First-principles data

| crystal | symmetry | functional | energy of formation [eV/atom] | experiment |
|---|---|---|---|---|
| CuCrCl₄F | #15 | r2SCAN+U | -1.40 | - |
| Sr₃Co₂O₆ | #15 | r2SCAN+U | -2.27 | - |
| LiZn2InSe4 | Pmn21 | r²SCAN | -0.94 | - |
| fergusonite LaNbO4 | C2/c | PBEsol | -3.21 | - |
| Sr2Ca2Mn3O9 | Imm2 | r²SCAN | -2.67 | - |
| NaRh2Sb2 | I4/mmm | r²SCAN | -0.46 | - |
| ordered Na₀.₈Li₀.₂ | #166 | r²SCAN | 0.03 | - |
| K₂NiMnCl₆ | #83 | r2SCAN+U | -1.70 | - |
| CsPdRuF₆ | #74 | r²SCAN | -2.04 | - |
| SiB4CP4 | R3m | PBE | -0.35 | - |
| germanium(IV) oxide | #87 | HSE06 | -1.65 | GeO2 (phase not stated): formation enthalpy -128.1 kcal/mol (298 K, apparently amorphous form, combustion calorimetry) |
| Tl2Mg3Se4 | Ibam | r2SCAN+rVV10 | -1.05 | - |
| BaSrAg2P2 | Pmma | HSEsol | -0.85 | - |
| titanium(IV) telluride | #164 | r2SCAN+D4 | -0.83 | - |
| NaAlTe₂ | #33 | HSEsol | -0.79 | - |
| lithium trifluoroberyllate | #167 | r²SCAN | -3.30 | LiBeF3 (phase not stated): formation enthalpy -394.8 kcal/mol (298 K) |
| BaLaMnH₆ | #129 | PBE | -0.47 | - |
| Cs3FeF5 | P4/mmm | r2SCAN+U | -2.83 | - |
| K2NaGaAs2 | Ibam | rev-vdW-DF2 | -0.54 | - |
| ZnInSnN3 | C222 | r²SCAN | -0.07 | - |
| Cu₂MgO₄ | #84 | r²SCAN | -1.15 | - |
| EuAc₂O₄Cl | #123 | r2SCAN+rVV10 | -3.37 | - |
| Te₄O₁₁F₂ | #15 | r²SCAN | -1.05 | - |
| indium monochloride | #225 | r2SCAN+rVV10 | -0.91 | InCl (P213): formation enthalpy -44.5 kcal/mol, or -0.965 eV/atom (298 K) |
| Ti₃B₅C | #189 | r²SCAN | -0.93 | - |
| Fr₂PaOF₅ | #107 | r2SCAN+rVV10 | -3.54 | - |
| Cs₂Hg₆S₇ | #102 | r2SCAN+rVV10 | -0.47 | - |
| LiFe₂F₆ | #150 | HSE06 | -2.73 | - |
| LiMnRe₃O₁₂ | #1 | r2SCAN+U | -1.99 | - |
| Zr₂FeH₅ | #108 | r²SCAN | -0.40 | - |
| Cu₃AlS₃ | #162 | HSE06 | -0.51 | - |
| chlorine(V) fluoride | #85 | r²SCAN | -0.66 | - |